Simulation summary

- CdI2-type silicon(IV) sulfide (0001) (P$\bar{3}$m1, #164), S-terminated, with Si beneath: r²SCAN+rVV10 cleavage energy 18.9 meV/Å², tensile surface stress averaged over directions -0.1 N/m
- 1T-palladium ditelluride (0001), Te-terminated, with Pd beneath: r²SCAN+rVV10 cleavage energy 45.4 meV/Å², tensile surface stress averaged over directions 0.7 N/m
- yttrium triiodide (0001) (R$\bar{3}$, #148), terminated by 3 I, with 2 Y beneath: r²SCAN+rVV10 cleavage energy 12.1 meV/Å², tensile surface stress averaged over directions 0.0 N/m
- tantalum disulphide (0001) (R$\bar{3}$m, #166), S-terminated, with Ta, S and S beneath: r²SCAN+rVV10 cleavage energy 24.3 meV/Å², tensile surface stress averaged over directions -0.1 N/m
- Ca2Cu (Pnma), (001) surface, ending in Ca over Ca and Cu: r²SCAN+rVV10 cleavage energy 63.2 meV/Å², tensile surface stress averaged over directions 0.0 N/m
- Te$_2$O$_3$F$_2$ (001) (P$\bar{1}$, #2), F-terminated, with OF beneath: r²SCAN+rVV10 cleavage energy 37.5 meV/Å², tensile surface stress averaged over directions 0.0 N/m
- VSe$_5$ (010) (Cmcm, #63), terminated by 2 Se, with Se beneath: r²SCAN+rVV10 cleavage energy 18.4 meV/Å², tensile surface stress averaged over directions 0.0 N/m
- ordered W$_{0.5}$Mo$_{0.5}$Se$_2$ (0001) (P$\bar{3}$m1, #164), Se-terminated, with Mo, Se, Se and W beneath: r²SCAN+rVV10 cleavage energy 24.8 meV/Å², tensile surface stress averaged over directions 0.0 N/m
- BiSb$_3$Te$_3$ (0001) (R$\bar{3}$m, #166), Te-terminated, with Bi beneath: r²SCAN+rVV10 cleavage energy 19.8 meV/Å², tensile surface stress averaged over directions 0.2 N/m
- hafnium tritelluride (001) (P2$_1$/m, #11), terminated by 2 Te, with Hf beneath: r²SCAN+rVV10 cleavage energy 24.4 meV/Å², tensile surface stress averaged over directions -0.3 N/m
- monoclinic GaTe (C2/m), (20-1) surface, ending in Te over Te and Te: r²SCAN+rVV10 cleavage energy 15.8 meV/Å², tensile surface stress averaged over directions 0.1 N/m
- diantimony triselenide (100) (C2/m, #12), Se-terminated, with Sb beneath: r²SCAN+rVV10 cleavage energy 25.3 meV/Å², tensile surface stress averaged over directions 0.0 N/m
- C$_2$H$_2$F$_3$KO$_4$S (100) (P2$_1$/c, #14), F-terminated, with F and H beneath: r²SCAN+rVV10 cleavage energy 10.0 meV/Å², tensile surface stress averaged over directions -0.1 N/m
- ordered GeSe$_{0.5}$S$_{0.5}$ (001) (P2$_1$/m, #11), Ge-terminated, with Se beneath: r²SCAN+rVV10 cleavage energy 30.7 meV/Å², tensile surface stress averaged over directions 0.0 N/m
- dithallium carbonate (100) (C2/m, #12), Tl-terminated, with Tl and CO$_3$ beneath: r²SCAN+rVV10 cleavage energy 24.4 meV/Å², tensile surface stress averaged over directions 0.2 N/m
- ordered Zr$_{0.5}$Ti$_{0.5}$Se$_2$ (001) (P2/m, #10), terminated by 2 Se, with ZrTi beneath: r²SCAN+rVV10 cleavage energy 21.8 meV/Å², tensile surface stress averaged over directions 0.0 N/m
- indium(II) telluride (0001) (P6$_3$/mmc, #194), Te-terminated, with In beneath: r²SCAN+rVV10 cleavage energy 15.0 meV/Å², tensile surface stress averaged over directions 0.0 N/m
- VTe (P4/nmm), (001) surface, ending in Te over 2 V: r²SCAN+rVV10 cleavage energy 22.2 meV/Å², tensile surface stress averaged over directions 0.0 N/m
- Nd$_2$Te$_5$ (010) (Cmcm, #63), terminated by 2 Te, with Nd and Te beneath: r²SCAN+rVV10 cleavage energy 22.5 meV/Å², tensile surface stress averaged over directions 0.0 N/m
- CaSb$_2$F$_8$ (001) (C2/m, #12), Sb-terminated, with F beneath: r²SCAN+rVV10 cleavage energy 24.4 meV/Å², tensile surface stress averaged over directions 0.0 N/m
- GeAsSe (C2/m), (100) surface, ending in Se over As: r²SCAN+rVV10 cleavage energy 23.6 meV/Å², tensile surface stress averaged over directions -0.1 N/m
- BiGeTe$_3$ (0001) (P$\bar{3}$1m, #162), terminated by 3 Te, with Ge beneath: r²SCAN+rVV10 cleavage energy 17.7 meV/Å², tensile surface stress averaged over directions 0.1 N/m
- cobalt dihydroxide (001) (C2/m, #12), H-terminated, with O beneath: r²SCAN+U+rVV10 cleavage energy 43.2 meV/Å², empty surface states below conduction bottom 0.74 eV, tensile surface stress averaged over directions 0.2 N/m
- titanium disulphide (0001) (R$\bar{3}$m, #166), S-terminated, with Ti beneath: r²SCAN+rVV10 cleavage energy 14.1 meV/Å², tensile surface stress averaged over directions 0.0 N/m
- dehydroxylated pyrophyllite (Al$_2$Si$_4$O$_{11}$), (001) face, terminated by 2 O, with O beneath: r²SCAN+rVV10 cleavage energy 15.2 meV/Å², tensile surface stress averaged over directions -0.2 N/m
- Ni$_2$SbTe$_2$ (0001) (P6$_3$/mmc, #194), Te-terminated, with Ni beneath: r²SCAN+rVV10 cleavage energy 31.1 meV/Å², tensile surface stress averaged over directions 0.8 N/m
- GaSiSe (R-3m), (0001) surface, ending in Se over Ga: r²SCAN+rVV10 cleavage energy 16.5 meV/Å², tensile surface stress averaged over directions 0.1 N/m
- Cu$_2$Ca$_3$O$_4$Br$_2$ (001) (I4/mmm, #139), Br-terminated, with Ca beneath: r²SCAN+rVV10 cleavage energy 18.8 meV/Å², tensile surface stress averaged over directions 0.3 N/m
- NbS3-I (P-1), (001) surface, ending in 2 S over 2 S and Nb: r²SCAN+rVV10 cleavage energy 21.4 meV/Å², tensile surface stress averaged over directions 0.0 N/m
- diantimony trisulfide (001) (P$\bar{1}$, #2), S-terminated, with S and Sb beneath: r²SCAN+rVV10 cleavage energy 19.6 meV/Å², tensile surface stress averaged over directions -0.1 N/m
- zinc tungsten oxide (010) (C2/c, #15), terminated by 2 O, with Zn beneath: r²SCAN+rVV10 cleavage energy 28.1 meV/Å², tensile surface stress averaged over directions 0.4 N/m
- SnTe$_2$S$_6$ (20$\bar{1}$) (C2/m, #12), terminated by 2 S, with S beneath: r²SCAN+rVV10 cleavage energy 18.5 meV/Å², tensile surface stress averaged over directions 0.2 N/m